Simulation summary

DFT (PBEsol) predicts that BaBrClH [Pm, No. 6] (P = 1 GPa) has a calculated smallest direct gap of 5.101 eV.
HLE17 predicts that CaO3Ti [Imma, No. 74] has a calculated smallest direct gap of 2.382 eV. As measured, CaO3Ti (orthorhombic perovskite, Pnma) has a smallest direct gap of 3.5 eV (Gamma-Gamma, approximate).
HSE06 hybrid DFT gives ordered In0.5Al0.5N [R-3m, No. 166] ((0001) biaxial strain, ε∥ = +3.6%, ε⊥ = 0) a calculated smallest direct gap of 2.717 eV. In the lab, In0.5Al0.5N (alloy, wurtzite, P63mc) shows an optical gap of 2.56 eV (film, sputtered on sapphire, degenerate n-type 10^20-10^21 cm-3, Burstein-Moss shifted).
r2SCAN0 predicts that ordered InAs0.25P0.25Sb0.5 [Cm, No. 8] has a calculated smallest direct gap of 1.235 eV.
HSEsol predicts that CaO2 [Immm, No. 71] has a calculated smallest direct gap of 4.457 eV.
HSE06+D3 predicts that AsAt3 [R-3, No. 148] (P = 1.5 GPa) has a calculated smallest direct gap of 2.049 eV.
GW (G0W0@PBE) gives Cl6GeRbSc [P312, No. 149] ((10-10) biaxial strain, ε = -1.5%) a calculated smallest direct gap of 5.774 eV.
HSE06 hybrid DFT gives ordered InTe0.5S0.5 [Pmn21, No. 31] (ε_[001] = -1.2%, uniaxial) a calculated smallest direct gap of 1.735 eV.